DFT results

According to r2SCAN meta-GGA, F on O's site next to a vacancy of O in cubic Sc2O3 [Ia-3] (charge -3, atom: Sc with 4 O at 2.06 to 2.19 Å and 1 F at 2.53 Å, 2.0 Å from the defect) (remark: leaves out electrons in basins with no nucleus) has a net Bader charge on Sc in the ground state of 1.36 e and a Sc Bader charge variation ΔQ with respect to the perfect lattice of -0.71 e.